According to r²SCAN ΔSCF on r²SCAN+rVV10 geometries, a surface Ir atom (bonded to H and 9 Ir, and to Si of the adsorbate; 0.1 Å above the adsorbate-free surface's top heavy atom; one of 3 alike) beside reacted SiH3(NEt2) (split into C4H10NSi (on Ir) and 3 × H (on Ir)) on clean Ir(111) (0.98 nm⁻² coverage) (remark: its lab check passed, but had no case like this; other products may be lower) has a BE(Ir 4f7/2) relative to the Fermi edge with single-line experimental calibration of 60.49 eV, a binding energy offset of the iridium 4f7/2 photoemission peak from the substrate's own peak of -0.32 eV, an initial-state contribution to the Ir 4f7/2 core-level shift relative to the substrate peak of -0.49 eV and a final-state component of the Ir 4f7/2 CLS (referenced to the substrate line) of 0.17 eV.